Calculated properties

At the RPBE level, NbSb2 (010) in C2/m (7.2 Å slab) (remark: doubtful: it includes the strain energy of another functional's geometry) shows a surface energy of 1.06 J/m2. At the MACE-MPA-0 (machine-learned potential) level, PtBi2 (100) in I4/mmm (8.5 Å slab) shows a surface energy of 0.47 J/m2.